{"compound": "KMoF4", "space_group": "Immm", "method": "PBE", "D_calc [g/cc]": 3.39, "signed distance to the hull of all other phases (positive above) [meV atom⁻¹]": 2, "cohesive energy E_c [eV per atom]": 4.51}